## LaScTa2O8 (Cm), -2% uniaxial strain along [100]
BLYP results
remark: doubtful
electron band mass: 1.54 m_0

## BaSrZr$_{2}$O$_{6}$ (Pmm2, orthorhombic), ε_[001] = +1.2%, uniaxial
DFT (LDA) results
electron band mass: 0.57 m_0